crystal  case  method  remark  isotropic hyperfine coupling constant A_iso of the 73Ge nucleus with the most spin density, charge state -1 [MHz]
Ge vacancy near the GeO₂/Ge(001) interface  interface 2, depth 0.1 Å into a-GeO₂, CN(Ge) = 1, CN(O) = 3  DFT-HSE06  one site in one model; the defect moves or rebonds away from this site; this method missed its lab check  -150.8